Computed values

Compound	Symmetry	Method	Remark	Theoretical density [g cm⁻³]
Sr₃CoNbO₇ (strontium cobalt niobium oxide)	Cm	r2SCAN+U	-	5.36
Sr₂TmNbO₆ (strontium thulium niobium oxide)	Imm2	DFT (r2SCAN)	-	6.23
AgCu(BF₄)₂	P-3m1	DFT (r2SCAN)	elastically unstable	3.62
FrNbTe₃ (francium niobium telluride)	P6₃mc	r2SCAN+rVV10	-	6.34